Simulation summary

Calculations on *Ti(CH3)Cl2 → *Ti(CH3)Cl + *Cl on Al3Ti(110) (Al-terminated) with optB88-vdW//rev-vdW-DF2 (remark: this method puts whole depositions too far uphill) yield a reaction energy (each species adsorbed separately) of 0.37 eV. With optB88-vdW//PBE0-D3(BJ), we obtain for the gas-phase reaction CH2CHCHO → CH2CHCO + H a reaction enthalpy at 298 K of 356.6 kJ/mol. With HSE06 on r2SCAN geometries, we obtain for an O atom (bonded to 1 In and 3 Zn at 1.97 to 2.12 Å) in a-InGaZnO (In:Ga:Zn = 1:3:2) (defect-free, quenched sample 1) (remark: such values missed their lab check; a learned potential made the glass) a quadrupole coupling C_Q of ¹⁷O of 1.54 MHz. With HSE06 + transition-state theory with a kT/h prefactor, we obtain for a regular Si-N bond near the interface of Si3N4 on the polar faces of GaN (1.1 Å into the amorphous Si3N4 from interface 2, the N face, (000-1), of GaN against Si3N4, total charge 0, reaction: Si-N + H2O → Si-OH + H-N) (remark: one path at one site in one model; the bonds that change differ from those named; an end point may not be fully relaxed; may include a change elsewhere in the stack; a higher saddle may be missing; more than one step, with one saddle converged; not checked against measurements) a log10 of the zero-point-corrected forward rate per second (at 125 °C) of -7.0 and a log10 of the zero-point-corrected forward rate per second (at 400 °C) of 1.3. Calculations on InAs (F-43m) with Ge on 3.12% of the In sites (5.6×10²⁰ cm⁻³) (periodic array of neutral dopants, at the undoped r2SCAN+rVV10 lattice, no spin-orbit coupling) with LAK on r2SCAN geometries (remark: the same calculation in HSE06 missed its lab check) yield a computed change in the band gap on doping (between the host-like band edges) of -0.156 eV. With detailed balance with unit sticking on r2SCAN+rVV10//rev-vdW-DF2, we obtain for adsorbed CO on Ni–Si-terminated NiSi(010) (lattice constants ordered b < a < c) (remark: the same calculation in rev-vdW-DF2 missed its lab check on binding energies) a log10 of the desorption rate constant in s⁻¹ (200 °C) of 1.9, a log10 of the desorption rate constant in s⁻¹ (300 °C) of 4.3 and a log10 of the desorption rate constant in s⁻¹ (400 °C) of 5.9. Calculations on the reaction O-H* + MoOF4 → O-MoF4(OH)* on Cu2O(100) with 5.6 bridging OH per nm² (a model of copper's native oxide) (1.43 nm² cell) with r2SCAN+rVV10 (remark: this method missed its lab check on barriers; an electron probably moves on adsorption) yield an activation barrier (from the adsorbed state) of 1.16 eV. With HSE06 on r2SCAN geometries, we obtain for a Ga atom (bonded to 4 O at 1.81 to 1.88 Å) in gallium zinc oxide (amorphous, 1 Ga per 1 Zn) (defect-free, quenched sample 2) (remark: such values missed their lab check; a learned potential made the glass) a quadrupole coupling C_Q of ⁷¹Ga of 14.9 MHz. With r2SCAN-D4//ωB97X-D3(BJ), we obtain for the gas-phase dissociative electron attachment e⁻ + MoCl2(OMe) → MoCl2 + OCH3⁻ (remark: not checked against measurements) a thermochemical threshold energy at 0 K of 2.39 eV. With optB88-vdW//rev-vdW-DF2, we obtain for the formation of AlI2* and CH3CH(CH3)O* from Al(CH3CH(CH3)O)I2* on the Al-terminated γ-TiAl(110) slab (remark: this method puts whole depositions too far uphill) a reaction energy (each species adsorbed separately) of 0.38 eV. Calculations on an isolated copper adatom at an A step on Cu(111) with RPBE (remark: the same calculation in r2SCAN+rVV10 missed its lab check on barriers) yield a hopping barrier on the upper terrace of 0.056 eV, a hopping barrier along the step's foot of 0.292 eV, a barrier for descending the step by a hop, from its upper edge of 0.487 eV, a Ehrlich-Schwoebel barrier by a hop (descent saddle less terrace saddle) of 0.411 eV, a barrier for descending the step by exchange, from its upper edge of 0.403 eV and a Ehrlich-Schwoebel barrier by exchange (descent saddle less terrace saddle) of 0.328 eV. Calculations on the gas-phase dissociation (SiMeCl2)2⁺ → CH3SiCl2SiCl2 + CH3⁺ (parent molecule: 1,1,2,2-tetrachloro-1,2-dimethyldisilane) with ωB97M-V//ωB97X-D3(BJ) (remark: not checked against measurements) yield a dissociation energy at 0 K of 4.53 eV. With ωB97X-D3(BJ), we obtain for the reactant complex of the gas-phase oxidative addition Rh(acac)(CO) + CH3CH2I → Rh(C2H5)(acac)I(CO) (singlet; acac: acetylacetonate) an entropy at 298 K and 1 bar relative to the separated reactants of -169.8 J/(mol K) and a total Hirshfeld charge on the first reactant's atoms of -0.22 e. Calculations on the initial uptake of WF6 after the inhibitor butanethiol (100 Pa; a full layer wherever it stays) on bare TiN(100) versus amorphous SiO2 with 4.1 OH per nm² (precursor at 10 Pa) with transition-state theory on r2SCAN+rVV10 (no better than guessing on published processes) (remark: this method missed its lab check on sticking probabilities; first steps on ideal surfaces, not a film's selectivity; one patch of a glass that a learned potential made; the limits are for a further step that takes 1 s or no time; the slab has a lower form; this approach missed its lab check on selectivity; uptake on TiN(100) may be too high) yield a lower limit of log10 of the uptake rate on TiN(100) over that on SiO2 (400 °C) of -8.8, a lower limit of log10 of the uptake rate on TiN(100) over that on SiO2 (550 °C) of -9.3, a upper limit of log10 of the uptake rate on TiN(100) over that on SiO2 (400 °C) of -7.8 and a upper limit of log10 of the uptake rate on TiN(100) over that on SiO2 (550 °C) of -6.3. Calculations on the gas-phase dissociation 2-C4F8⁺ → CF3CFCFCF2⁺ + F (parent molecule: (E)-octafluoro-2-butene) with ωB97M-V//ωB97X-D3(BJ) (remark: not checked against measurements) yield a dissociation energy at 0 K of 2.51 eV. Calculations on CoCp(CO)2 adsorbed on AlN(0001), with NH2 on three in four of the top Al atoms and NH3 on the rest (coverage 1.00 per nm², intact) with r2SCAN+rVV10 (remark: the slab has an unscreened polarization field) yield a net Bader charge on the adsorbate of -0.02 e and a vacuum level shift on adsorption of -0.30 eV.